First-principles data

ScZr6N8 (Fm-3m), (100) facet | PET-MAD, on structures that it relaxed and DFT didn't (remark: on the ScZr2N4 side of (100), with the saddle 1.09 eV below the gas) | MLIP activation barrier Ea for H2O dissociation from the gas phase at MLIP-optimized geometries: 0.00 eV
VAlB (Cmcm), (010) facet | PET-MAD, on structures that it relaxed and DFT didn't (remark: on (010), next to Al) | MLIP activation barrier Ea for H2O dissociation from the gas phase at MLIP-optimized geometries: 0.06 eV | MLIP activation barrier Ea for dissociation of adsorbed H2O at MLIP-optimized geometries: 0.66 eV | MLIP transition-state energy for H2O dissociation on MLIP-relaxed structures: 0.06 eV | dissociative adsorption energy of H2O with fragments on neighboring sites, relaxed and evaluated with a machine-learned potential: -1.16 eV